Compound	Symmetry	Method	Magnetic moment [μB per atom]
orthorhombic ordered Cs0.5Na0.5As	C222_1, #20	r²SCAN+rVV10	0.0
Y2BiO2	I4/mmm	DFT-r2SCAN	0.0
rhombohedral germanium(II) sulfide (GeS)	R3m, #160	DFT-r2SCAN	0.0
rhombohedral Sn2NaCsO3	R32, #155	r²SCAN+rVV10	0.0
trigonal Ga2Rh3Zr	P-3m1, #164	DFT-r2SCAN	0.0
cubic In2Pt	Fm-3m, #225	DFT-r2SCAN	0.0
tetragonal Tl5Mg2Li	P4/mmm, #123	DFT-r2SCAN	0.0
rhombohedral Li5NCl2	R-3m, #166	r²SCAN+rVV10	0.0